Compound, Space group, Case, Method, Remark, Result
NbPt2, I4/mmm, -, PET-OMAD-S (machine-learned potential), -, energy of formation -0.68 eV/atom
WTa3, Fm-3m, using the V3W cell parameters, HSE06, -, density of states within about 0.2 eV of the Fermi level 0.627 states/eV per atom; mean Fermi velocity 9.695 10⁵ m/s
BiMg4PN6, Cm, -, PBEsol, -, volume 12.6 Å³/atom
AlGa3P2As2, R3m, "(11-20) biaxial strain, ε = +1%", r2SCAN, -, lowest optical phonon at the zone centre (negative if imaginary) 58.70 cm⁻¹; mean electronic relative permittivity 9.732; long-wavelength refractive index (mean over directions) 3.120
Al2YSc3N6, P-3m1, -, PET-OMAD-S (machine-learned potential), -, lowest optical phonon at the zone centre (negative if imaginary) 92.88 cm⁻¹; mean lattice thermal conductivity at 300 K 11.42 W/(m K); lattice thermal conductivity across the c axis at 300 K 12.06 W/(m K); lattice thermal conductivity along the c axis at 300 K 10.14 W/(m K); mean lattice thermal conductivity at 300 K with a single isotope of each element 11.42 W/(m K)
PtSrO3, Imma, "(100) biaxial strain, ε = -1%", PBEsol, -, lowest optical phonon at the zone centre (negative if imaginary) -30.09 cm⁻¹
SnSiO4, I-4, "(001) biaxial strain, ε = +1.5%", r2SCAN, without LO-TO splitting, top optical phonon 975 cm-1
Nb3TiCN3, Pm-3m, -, PBEsol, doubtful, density of states within about 0.2 eV of the Fermi level 0.478 states/eV per atom